First-principles data

compound  symmetry  case  method  remark  result
Al3AgMn2  P4/mmm, tetragonal  point defect V_Al⁰ (next to 4 Al and 8 Mn), 24-site supercell  HSE06  -  DOS within ~0.4 eV of EF 0.297 states/eV per atom; electron spin polarization in an energy window around EF -18.33 %; total spin magnetic moment of the cell 27.35 μ_B; largest local spin magnetic moment μ_spin 3.677 μ_B
PtSe2Br2  -  sheet  LDA  -  conduction band minimum below the vacuum level 5.4 eV
Rb2LiCrBr6  P-3m1  (10-10) surface, 6.3 Å film  PBEsol+SOC  -  magnetic moment 0.3 μB per atom
W2Nb2Se7Te  P1, triclinic  point defect I_Se (site 3 of 7), 1/14 substitution  r2SCAN+D3(BJ)  -  unit-cell parameter a 3.422 Å; b-axis length 5.924 Å; lattice parameter c 13.59 Å; average nearest-neighbor distance at the 3-coordinate dopant site 2.769 Å; volume change per atom 1.597 %
AlCl3 (aluminium trichloride)  -  point defect Pb_Al in a sheet, 1/8 substitution  r²SCAN  -  unit-cell parameter a 6.099 Å; vertical distance between the top and bottom atoms 2.915 Å; average nearest-neighbor distance at the 6-coordinate dopant site 2.683 Å; areal strain based on area per atom 4.648 %
RuPdGaAl  F-43m  -  PBEsol  -  ΔEf -0.6 eV/atom
NiPd2Te2(010) slab  Ibam, orthorhombic  11.3 Å thick  HISS  doubtful: it includes the strain energy of another functional's geometry  surface energy σ 0.2 J/m^2
Hf3ZrSe7Te  P3m1  neutral Hf vacancy (site 2 of 3), 36-atom cell  HSEsol  -  DOS within ~0.4 eV of EF 0.215 states/eV per atom
AuPd26Nb9  I4/mmm, tetragonal  -  HSE12s  -  DOS within ~0.4 eV of EF 0.392 states/eV per atom
AlGaNP  P-4m2, tetragonal  -  HISS  -  DOS within ~0.4 eV of EF 0.012 states/eV per atom
Bi2Sb2TeSe5  -  sheet  r2SCAN+D3(BJ)  -  ionisation energy 5.8 eV
SnCa3Se4(110) slab  P4/mmm, tetragonal  8.8 Å thick  HSE03  -  ionisation energy 4.1 eV
In3Ir  Cmcm, orthorhombic  point defect V_In⁰ (3-fold site), 24-atom supercell, In-rich conditions  r²SCAN  -  defect formation enthalpy ΔHf 1.4 eV
KAuCdSe2  P-1  Ba substituting for K, 1 in 6  PBEsol  -  unit-cell parameter a 5.298 Å; b-axis length 7.298 Å; lattice parameter c 7.457 Å; average nearest-neighbor distance at the 6-coordinate dopant site 3.276 Å; volume change per atom -1.559 %
MgTiN2  R-3m  (11-20) surface, 13.5 Å film  HSE06  -  surface energy σ 2.5 J/m^2
Al2Ga2BAs5  Cm, monoclinic  point defect Al_As⁰ (site 4 of 5), 30-atom cell, chemical potentials of the pure elements  LDA  doubtful: it includes the strain energy of another functional's geometry  defect formation enthalpy ΔHf 2.7 eV
In8Ag(100) slab  I4/mmm, tetragonal  9.8 Å thick  r2SCAN+SOC  -  vacuum work function 4.0 eV
NiIr2ScB  P4/mmm, tetragonal  point defect Ni_Ir⁰, 30-atom cell, chemical potentials of the pure elements  PBEsol  -  defect formation enthalpy ΔHf 0.4 eV
Zr2N2Te  P-3m1, trigonal  point defect Nb_Zr, 1/12 substitution  BEEF-vdW  doubtful: it includes the strain energy of another functional's geometry  ΔE_sub 2.0 eV
AgNiS4  P2/c, monoclinic  point defect V_S⁰ (site 2 of 2), 24-atom cell, chemical potentials of the pure elements  HSE06  doubtful: it includes the strain energy of another functional's geometry  defect formation enthalpy ΔHf 0.4 eV
ReZnF6(11-20) slab  R-3, rhombohedral  7.8 Å thick  HISS  doubtful: it includes the strain energy of another functional's geometry  surface energy σ 0.8 J/m^2
AuYSi  Pnma, orthorhombic  point defect O_i⁰, 24-site supercell  PBEsol  -  maximum host-atom displacement 0.275 Å
In8P6AsSb  Pm, monoclinic  point defect As_i⁰, 32-atom cell, chemical potentials of the pure elements  PET-OMat-S (machine-learned potential)  -  defect formation enthalpy ΔHf 2.3 eV
Cu4Pd5W  P4/mmm, tetragonal  -  PBEsol  without LO-TO splitting  maximum zone-center phonon frequency (no LO-TO splitting) 244 1/cm